Ni2CdPb [Fm-3m, #225] by r2SCAN+rVV10 → density 11.65 g/cm³, energy above competing phases 185 meV/atom, cohesive energy 3.39 eV/atom, states at Fermi level 0.56 per eV per atom